formula	space group	theory	remark	E_mix (ref. Sc2Si2O7 and Sc2Ge2O7, both Fd-3m) [meV per atom]
Sc2SiGeO7	Imma	rigid-ion Morse (force field)	doubtful: the cell and its end members may not have kept one structure	-2.871
Ge3 O14 Sc4 Si1	#166	WC	doubtful: it includes the strain energy of another functional's geometry	1.764